Calculations on hexagonal Y6PtTe2 (#189) with r2SCAN+rVV10 yield a density of states at the Fermi level of 0.80 per eV per atom. Calculations on triclinic YAgW2O8 (#1) with r²SCAN yield an electron effective mass me* at 22° to [10−1] of 1.4 m_e, an electron effective mass me* at 23° to [110] of 1.8 m_e and an electron effective mass me* at 24° to [1−11] of 3.4 m_e.